DFT results

Sr₃NiO₅ in P2₁/m, No. 11 | r2SCAN+U | atomic volume: 14.0 A^3/atom
Mn8Co16Si7B in Fm-3m | DFT (r2SCAN) | bulk modulus B: 241 GPa
Hf₆Ge in C2/m, No. 12 | DFT (r2SCAN) | heat of formation: -0.24 eV atom⁻¹
Na₂BaSiO₄ in P2₁3, No. 198 | DFT (r2SCAN) | heat of formation: -2.65 eV atom⁻¹
Cr₂Ge₃O₁₀ in Cm, No. 8 | hybrid DFT (HSE06) | calculated minimum direct energy gap: 1.61 eV
SnNbO3F in Pna21 | hybrid DFT (HSE06) | magnetization M: 0.00 μB per atom
Y₄B in P2/m, No. 10 | DFT (r2SCAN) | heat of formation: -0.15 eV atom⁻¹
Co2Al2S5 in Pmc21 | r2SCAN+rVV10 | magnetization M: 0.00 μB per atom
ZrW₂O₇ in P2₁/c, No. 14 | r2SCAN+rVV10 | atomic volume: 11.6 A^3/atom
full-Heusler Fe₂TaAl | DFT (r2SCAN) | bulk modulus B: 239 GPa
Hg₄Po₃Te in P4̄3m, No. 215 | r2SCAN+rVV10 | magnetization M: 0.00 μB per atom
Ag3ScO3 in P-1 | DFT (r2SCAN) | heat of formation: -1.47 eV atom⁻¹
La4Rh3Se in R-3m | DFT (r2SCAN) | atomic volume: 26.6 A^3/atom
TiC8 in P6/mmm | DFT (r2SCAN) | magnetization M: 0.00 μB per atom
Cu₂₀Zn₃Be₇O₄₀ in I4̄m2, No. 119 | DFT (r2SCAN) (remark: the magnetic order is undecided) | magnetization M: 0.57 μB per atom
Cu₃MoO₃ in Amm2, No. 38 | DFT (r2SCAN) | atomic volume: 13.0 A^3/atom